ωB97M-V//ωB97X-D3(BJ) predicts that gaseous TaMe3 (name: trimethyltantalum) (remark: not checked against measurements; a ground state's spin is unsure) has a first VDE of the corresponding monoanion of 0.49 eV.
r2SCAN-D4//ωB97X-D3(BJ) gives gaseous RhH2Cl (name: chlorodihydridorhodium) (remark: not checked against measurements) a first VDE of the corresponding monoanion of 3.06 eV.
CCSD(T)//ωB97X-D3(BJ) gives gaseous PbOCl2 (name: dichlorooxolead) (remark: not checked against measurements; not a one-electron transition, so may not be a spectrum's first strong band) a first VDE of the corresponding monoanion of 4.80 eV.
r2SCAN-D4//ωB97X-D3(BJ) predicts that gaseous CoOBr2 (name: dibromooxocobalt) (remark: not checked against measurements; the double hybrid and the other functionals disagree; an electronic state is unsure; not a one-electron transition, so may not be a spectrum's first strong band) has a first VDE of the corresponding monoanion of 4.33 eV.
B2GP-PLYP-D3(BJ)//ωB97X-D3(BJ) gives gaseous WCp(CO) (name: carbonyl(cyclopentadienyl)tungsten) (remark: not checked against measurements; a ground state's spin is unsure; spin-contaminated; not a one-electron transition, so may not be a spectrum's first strong band; the ion may have a lower form) a first VDE of the corresponding monoanion of 1.20 eV.
B2GP-PLYP-D3(BJ)//ωB97X-D3(BJ) predicts that gaseous SiN (name: silicon mononitride) (remark: not checked against measurements; an electronic state is unsure) has a first VDE of the corresponding monoanion of 3.21 eV.
B2GP-PLYP-D3(BJ)//ωB97X-D3(BJ) gives gaseous SeI3 (name: selenium triiodide) (remark: not checked against measurements; an electronic state is unsure; probably a little low, as the bonds to iodine come out too short) a first VDE of the corresponding monoanion of 4.37 eV.
B2GP-PLYP-D3(BJ)//ωB97X-D3(BJ) gives gaseous Re(O)H (name: hydridooxorhenium) (remark: not checked against measurements) a first VDE of the corresponding monoanion of 1.60 eV.
ωB97M-V//ωB97X-D3(BJ) gives gaseous TaF3 (name: tantalum trifluoride) (remark: not checked against measurements; spin-contaminated) a first VDE of the corresponding monoanion of 1.28 eV.
PBE0-D3(BJ)//ωB97X-D3(BJ) predicts that gaseous AlCl3(PMe3) (name: trichloro(trimethylphosphine)aluminium) (remark: not checked against measurements; the ion is at best metastable) has a VDE of the anion (dissociated into weakly bound fragments) of 2.91 eV.
CCSD(T)//ωB97X-D3(BJ) predicts that gaseous C2F2 (name: difluoroacetylene) (remark: not checked against measurements) has a first VDE of the corresponding monoanion of 2.04 eV.
PBE0-D3(BJ)//ωB97X-D3(BJ) gives gaseous WCl(NH2) (name: amidochlorotungsten) (remark: not checked against measurements) a first VDE of the corresponding monoanion of 1.11 eV.
r2SCAN-D4//ωB97X-D3(BJ) gives gaseous IrCl(NH2) (name: amidochloroiridium) (remark: not checked against measurements) a first VDE of the corresponding monoanion of 2.26 eV.
B2GP-PLYP-D3(BJ)//ωB97X-D3(BJ) predicts that gaseous AcOEt (name: ethyl acetate) (remark: not checked against measurements; not a one-electron transition, so may not be a spectrum's first strong band; the ion is at best metastable) has a VDE of the anion (dissociated into weakly bound fragments) of 3.94 eV.
B2GP-PLYP-D3(BJ)//ωB97X-D3(BJ) predicts that gaseous Co(NO) (name: nitrosylcobalt) (remark: not checked against measurements; not a one-electron transition, so may not be a spectrum's first strong band) has a first VDE of the corresponding monoanion of 1.54 eV.
CCSD(T)//ωB97X-D3(BJ) predicts that gaseous TiF2Cl2 (name: dichlorodifluorotitanium) (remark: not checked against measurements; a large triples correction) has a first VDE of the corresponding monoanion of 3.08 eV.